Computed values

At the DFT-r2SCAN level, Hg₂MgSr [Fm3̄m] shows a density of 8.20 g/cm³, an energy above competing phases of 42 meV/atom, a cohesive energy of 1.53 eV/atom and a states at Fermi level of 0.56 per eV per atom.
At the DFT-r2SCAN level, BeO₂Pb [C222₁] shows a density of 7.26 g/cm³ and an energy above competing phases of 255 meV/atom.
At the DFT-r2SCAN level, As₂KPd₂Y [P6₃/mmc] shows a density of 5.86 g/cm³, a cohesive energy of 4.06 eV/atom and a states at Fermi level of 0.619 per eV per atom.
At the DFT (LDA) level, IrLiMg₂ [Fm3̄m] shows a density of 6.82 g/cm³ and a states at Fermi level of 0.32 per eV per atom.
According to r2SCAN+rVV10, BO₄V [I4̄] has a density of 2.63 g/cm³, an energy above competing phases of 35 meV/atom and a cohesive energy of 6.27 eV/atom.
According to DFT-r2SCAN, CaHPd₂ [I4/mmm] has a density of 7.04 g/cm³, a cohesive energy of 3.65 eV/atom and a states at Fermi level of 0.301 per eV per atom.
According to r2SCAN+rVV10, AcClF₄K₂ [P4/mmm] has a density of 4.25 g/cm³, an energy above competing phases of 28 meV/atom and a cohesive energy of 4.93 eV/atom.
At the DFT-r2SCAN level, Ru₂Si₃Y₃ [Cmcm] shows a density of 5.96 g/cm³, an energy above competing phases of -7 meV/atom, a cohesive energy of 5.78 eV/atom and a states at Fermi level of 0.38 per eV per atom.
When Li2SbZn (F-43m) is measured, the density is 4.93 g/cm³ (CuHg2Ti type, Zn/Li disordered on two sites, X-ray diffraction). At the r2SCAN+rVV10 level, Li₂SbZn [F4̄3m] shows a density of 4.51 g/cm³, an energy above competing phases of 295 meV/atom, a cohesive energy of 2.16 eV/atom and a states at Fermi level of 0.69 per eV per atom.
At the DFT-r2SCAN level, Ba₂K₂OTe₂ [I4/mmm] shows a density of 4.34 g/cm³, an energy above competing phases of 85 meV/atom and a cohesive energy of 3.74 eV/atom.
According to DFT-PBE, AlPt₃SiSr [P6̄m2] has a density of 11.08 g/cm³, an energy above competing phases of 1 meV/atom, a cohesive energy of 5.31 eV/atom and a states at Fermi level of 0.44 per eV per atom.
According to DFT-r2SCAN, Rh2ZrGa [I4/mmm] has a density of 9.81 g/cm³ and a states at Fermi level of 0.26 per eV per atom.